Calculations on CH2C adsorbed on Ru(0001) with rev-vdW-DF2 yield a net Bader charge on the adsorbate of -0.52 e, a work function change on adsorption (one adsorbate per 1.02 nm²) of -0.21 eV and a highest harmonic wavenumber of the adsorbate of 3069 cm-1.

Calculations on the gas-phase ion-pair formation e⁻ + TaCl5(PMe3) → TaCl5⁻ + PMe3⁺ + e⁻ with ωB97M-V//ωB97X-D3(BJ) (remark: not checked against measurements) yield a thermochemical threshold energy at 0 K of 6.47 eV.

Calculations on the gas-phase reaction MoO2F2 → MoO2F + F with a collision-limit estimate on ωB97M(2)//PBE0-D3(BJ) with Lindemann falloff (remark: not checked against measurements) yield a log10 of an upper bound on the rate constant in s⁻¹ (300 °C, in 100 Pa of N2) of -32.7.

Calculations on the gas-phase electron–AsF₂Cl collision process yielding the AsF₂⁺ fragment ion, a neutral Cl atom and 2 free electrons with ωB97M-V//ωB97X-D3(BJ) (remark: not checked against measurements) yield a thermochemical threshold energy at 0 K of 12.49 eV.

Calculations on gaseous OF2⁺ (doublet, cation of: oxygen difluoride) with ωB97X-D3(BJ) yield a Hirshfeld charge on the O atom of 0.46 e, a Hirshfeld charge on each F atom of 0.27 e, a Hirshfeld spin population on the O atom of 0.60 and a Hirshfeld spin population on each F atom of 0.20.

With HSE06 on r²SCAN geometries, we obtain for an O atom (bonded to 3 Ga; 2.90 Å from the defect) at interstitial H (charge -1; as H on metal; nearest metals Zn at 1.6 Å, Ga at 2.2 Å, Ga at 2.4 Å, Ga at 2.9 Å and Ga at 3.0 Å) in amorphous Ga-Zn oxide (Ga:Zn = 1:1) (remark: such values missed their lab check; a learned potential made the glass; usually not the lowest form at this charge) a quadrupole coupling C_Q of ¹⁷O of 5.51 MHz.

With RPBE-D3//r²SCAN+rVV10, we obtain for benzaldehyde adsorbed on amorphous Si2N2O with 1.7 NH2, 3.4 OH and 3.4 NH per nm² (molecular adsorption, coverage 0.85 nm⁻²) (remark: not checked against measurements; one small patch, and a learned potential made the glass; the surface is metastable, as it has a lower form) an adsorption energy (negative if bound) of -0.82 eV.

With r²SCAN+rVV10, we obtain for CF₂ on O-terminated TiN(111), with a full O layer occupying the next N layer's sites (molecular adsorption, coverage 1.08 nm⁻²) (remark: an idealized termination) a deformation energy of the surface of 0.72 eV, a deformation energy of the adsorbate of 0.08 eV, an interaction energy of the deformed adsorbate and surface of -1.63 eV, a nonlocal dispersion term of the adsorption energy of -0.22 eV, a zero-point energy change on adsorption of 0.12 eV and a highest harmonic wavenumber of the adsorbate of 1165 cm-1.

With r2SCAN, we obtain for an O atom (bonded to 1 In and 2 Ga; 3.14 Å from the defect) at an O vacancy holding one H (charge +1; as H on metal; the missing O was bonded to 2 In and 1 Ga; nearest metals Ga at 1.9 Å, In at 2.0 Å, In at 2.1 Å, Ga at 3.4 Å and In at 3.6 Å) in a-In-Ga-O (cation ratio In:Ga = 2:1) (remark: such values missed their lab check; a learned potential made the glass) a quadrupole coupling C_Q of ¹⁷O of 5.67 MHz and a field-gradient asymmetry η of 0.16.

Calculations on interstitial N in zinc-blende BP (space group F-43m) (charge +1) with PBEsol (remark: from a small supercell, whose images affect the defect strongly) yield a distance from N to B (the nearest B) of 1.41 Å, a stretching force constant between N and B (the nearest B) of 31.2 eV/Å², a distance from N to P (the 2 nearest P) of 1.70 Å and a stretching force constant between N and P (the 2 nearest P) of 15.5 eV/Å².

Calculations on Zr₂PbC MAX phase (r2SCAN-relaxed structure) with LAK yield a product ρλ of resistivity and mean free path (constant mean free path, along a) of 10.7 ×10⁻¹⁶ Ω m², a product ρλ of resistivity and mean free path (constant mean free path, along c) of 35.8 ×10⁻¹⁶ Ω m² and a product ρλ of resistivity and mean free path (constant mean free path, from the conductivity's mean over directions) of 13.9 ×10⁻¹⁶ Ω m².

Calculations on the 5-cation-layer rutile (P42/mnm) SnO₂(100) slab in vacuum (before adsorption) with r²SCAN+rVV10 (remark: not checked against measurements; the k-mesh can miss a band edge) yield an electron affinity (from the bulk band edge, mean of both faces) of 6.60 eV.